First-principles data

PBEsol gives rhombohedral LiCa2AgCl6 (No. 146) ((0001) in-plane biaxial strain of +1%) an energy difference ΔE with respect to the unstrained lattice of 0.348 meV atom⁻¹ and a mean in-plane stress (negative in compression) of 0.416 GPa.